r2SCAN gives the O atom (of those within 4 Å) whose 1s level changes most at an O vacancy (charge +2) in amorphous In-Ga-Zn-O (In:Ga:Zn = 5:1:6) (remark: such values missed their lab check; a learned potential made the glass; some sites aren't minima in HSE06; some sites include a lasting rearrangement of the glass) a mean magnitude of the nuclear quadrupole coupling constant C_Q of ¹⁷O over the 5 sites bonded to 1 In, 1 Ga and 2 Zn of 2.76 MHz and a mean magnitude of the ¹⁷O quadrupolar coupling constant C_Q over the 5 sites coordinated by 1 In and 3 Zn of 2.26 MHz.
LAK on r2SCAN geometries predicts that the O atom (of those within 4 Å) whose 1s level changes most at an O vacancy holding one H (charge +1) in a-In-Zn-O (cation ratio In:Zn = 1:5) (remark: such values missed their lab check; a learned potential made the glass; some sites include a lasting rearrangement of the glass) has a mean ¹⁷O abs(C_Q), 5 sites bonded to 4 Zn of 2.30 MHz.
LAK on r2SCAN geometries predicts that a hydroxyl's O at interstitial H (charge -1; with two electrons trapped on metals) in a-In-Zn-O (cation ratio In:Zn = 1:2) (remark: such values missed their lab check; a learned potential made the glass; most sites may ionize in a larger cell; most sites include a lasting rearrangement of the glass; most sites are probably less stable than at charge +1) has a mean magnitude of the ¹⁷O quadrupolar coupling constant C_Q over 29 sites of 5.83 MHz, a 29-site minimum of the magnitude of C_Q = eQV_zz/h for O-17 of 3.26 MHz, a 29-site maximum of the magnitude of C_Q = eQV_zz/h for O-17 of 7.83 MHz, a 1σ width of the distribution of oxygen-17 quadrupolar coupling (C_Q) magnitudes over 29 sites of 1.21 MHz, a mean magnitude of the ¹⁷O quadrupolar coupling constant C_Q over the 5 sites coordinated by 2 In and 1 Zn of 5.08 MHz and a mean magnitude of the ¹⁷O quadrupolar coupling constant C_Q over the 4 sites coordinated by 1 In and 1 Zn of 6.26 MHz.
LAK on r2SCAN geometries gives the O atom (of those within 4 Å) whose 1s level changes most at an O vacancy holding one H (charge -1; with two electrons trapped on metals) in a-In-Zn-O (cation ratio In:Zn = 1:1) (remark: such values missed their lab check; a learned potential made the glass; most sites may ionize in a larger cell; some sites aren't minima in HSE06; most sites are probably less stable than at charge +1) a mean magnitude of the ¹⁷O quadrupolar coupling constant C_Q over 18 sites of 2.86 MHz, a 18-site minimum of the magnitude of C_Q = eQV_zz/h for O-17 of 1.77 MHz, a 18-site maximum of the magnitude of C_Q = eQV_zz/h for O-17 of 4.46 MHz, a 1σ width of the distribution of oxygen-17 quadrupolar coupling (C_Q) magnitudes over 18 sites of 0.69 MHz, a mean magnitude of the ¹⁷O quadrupolar coupling constant C_Q over the 8 sites coordinated by 2 In and 2 Zn of 2.72 MHz and a mean magnitude of the ¹⁷O quadrupolar coupling constant C_Q over the 3 sites coordinated by 3 In and 1 Zn of 2.51 MHz.
HSE06 on r2SCAN geometries predicts that a hydroxyl's O at interstitial H (charge +1) in amorphous In-Ga-Zn-O (In:Ga:Zn = 3:1:2) (remark: such values missed their lab check; a learned potential made the glass; some sites aren't minima in HSE06; some sites include a lasting rearrangement of the glass) has a mean ¹⁷O abs(C_Q), 6 sites bonded to 3 In of 5.34 MHz.
LAK on r2SCAN geometries predicts that the O atom (of those within 4 Å) whose 1s level changes most at an O vacancy (charge 0) in a-In-Zn-O (cation ratio In:Zn = 2:1) (remark: such values missed their lab check; a learned potential made the glass; some sites may ionize in a larger cell; some sites aren't minima in HSE06; some sites include a lasting rearrangement of the glass) has a mean ¹⁷O abs(C_Q), 5 sites bonded to 4 In of 2.44 MHz.
LAK on r2SCAN geometries gives the O atom (of those within 4 Å) whose 1s level changes most at an O vacancy (charge +2) in amorphous In-Ga oxide (In:Ga = 2:1) (remark: such values missed their lab check; a learned potential made the glass; some sites aren't minima in HSE06; some sites include a lasting rearrangement of the glass) a mean ¹⁷O abs(C_Q), 5 sites bonded to 3 In of 4.87 MHz, a mean magnitude of the ¹⁷O quadrupolar coupling constant C_Q over the 6 sites coordinated by 3 In and 1 Ga of 3.08 MHz and a mean magnitude of the ¹⁷O quadrupolar coupling constant C_Q over the 4 sites coordinated by 1 In and 2 Ga of 5.31 MHz.
LAK on r2SCAN geometries gives the O atom (of those within 4 Å) whose 1s level changes most at an O vacancy (charge +2) in amorphous In-Ga-Zn-O (In:Ga:Zn = 1:3:2) (remark: such values missed their lab check; a learned potential made the glass; some sites include a lasting rearrangement of the glass) a mean magnitude of the ¹⁷O quadrupolar coupling constant C_Q over 33 sites of 4.07 MHz, a 33-site minimum of the magnitude of C_Q = eQV_zz/h for O-17 of 1.88 MHz, a 33-site maximum of the magnitude of C_Q = eQV_zz/h for O-17 of 6.64 MHz and a 1σ width of the distribution of oxygen-17 quadrupolar coupling (C_Q) magnitudes over 33 sites of 1.27 MHz.
LAK on r2SCAN geometries predicts that the O atom (of those within 4 Å) whose 1s level changes most at an O vacancy holding two H (charge 0) in amorphous In-Ga-Zn-O (In:Ga:Zn = 10:1:1) (remark: such values missed their lab check; a learned potential made the glass; some sites include a lasting rearrangement of the glass) has a mean magnitude of the ¹⁷O quadrupolar coupling constant C_Q over 7 sites of 3.04 MHz, a 7-site minimum of the magnitude of C_Q = eQV_zz/h for O-17 of 1.64 MHz, a 7-site maximum of the magnitude of C_Q = eQV_zz/h for O-17 of 5.78 MHz and a 1σ width of the distribution of oxygen-17 quadrupolar coupling (C_Q) magnitudes over 7 sites of 1.60 MHz.
LAK on r2SCAN geometries predicts that the O atom (of those within 4 Å) whose 1s level changes most at an O vacancy holding one H (charge +1) in amorphous Ga-Zn oxide (Ga:Zn = 2:1) (remark: such values missed their lab check; a learned potential made the glass; some sites include a lasting rearrangement of the glass) has a mean magnitude of the ¹⁷O quadrupolar coupling constant C_Q over 25 sites of 4.66 MHz, a 25-site minimum of the magnitude of C_Q = eQV_zz/h for O-17 of 2.36 MHz, a 25-site maximum of the magnitude of C_Q = eQV_zz/h for O-17 of 6.09 MHz, a 1σ width of the distribution of oxygen-17 quadrupolar coupling (C_Q) magnitudes over 25 sites of 1.06 MHz, a mean magnitude of the ¹⁷O quadrupolar coupling constant C_Q over the 7 sites coordinated by 2 Ga and 1 Zn of 5.05 MHz and a mean magnitude of the ¹⁷O quadrupolar coupling constant C_Q over the 3 sites coordinated by 2 Ga and 2 Zn of 2.66 MHz.
r2SCAN predicts that the O atom (of those within 4 Å) whose 1s level changes most at an O vacancy (charge +2) in a-In-Zn-O (cation ratio In:Zn = 5:1) (remark: such values missed their lab check; a learned potential made the glass; some sites aren't minima in HSE06; some sites include a lasting rearrangement of the glass) has a mean magnitude of the ¹⁷O quadrupolar coupling constant C_Q over the 8 sites coordinated by 3 In and 1 Zn of 2.54 MHz and a mean ¹⁷O abs(C_Q), 13 sites bonded to 4 In of 2.64 MHz.
r2SCAN gives the O atom (of those within 4 Å) whose 1s level changes most at interstitial H (charge -1) in glassy InGaZnO₄ (remark: such values missed their lab check; a learned potential made the glass; some sites aren't minima in HSE06; some sites include a lasting rearrangement of the glass; most sites probably have a lower form) a mean magnitude of the ¹⁷O quadrupolar coupling constant C_Q over the 4 sites coordinated by 1 In and 2 Ga of 4.98 MHz and a mean magnitude of the nuclear quadrupole coupling constant C_Q of ¹⁷O over the 5 sites bonded to 1 In, 1 Ga and 1 Zn of 4.39 MHz.